Simulation summary

According to DFT (r2SCAN), Sr15GeO16 [R3m] has a formation energy per atom of -2.85 eV per atom.
According to DFT (r2SCAN), OsTe<sub>15</sub>O<sub>48</sub> [No. 148] has a formation energy per atom of -0.93 eV per atom.
According to r²SCAN+rVV10, PdBa<sub>2</sub>H<sub>4</sub> [No. 62] has a formation energy per atom of -0.60 eV per atom.
At the DFT (r2SCAN) level, Ti<sub>3</sub>B<sub>4</sub>C<sub>2</sub> [No. 166] shows a formation energy per atom of -0.69 eV per atom.
According to DFT (r2SCAN), In<sub>2</sub>ZrHf<sub>2</sub>N<sub>2</sub> [No. 194] (spin polarization neglected) has a formation energy per atom of -1.11 eV per atom.
At the DFT (r2SCAN) level, NaRh2H7 [Cmmm] shows a formation energy per atom of -0.15 eV per atom.
At the DFT (PBEsol) level, CoZrSi [No. 62] shows a formation energy per atom of -0.94 eV per atom.
At the hybrid DFT (HSE06) level, InBe<sub>31</sub>PTe<sub>31</sub> [No. 1] shows a formation energy per atom of -0.48 eV per atom.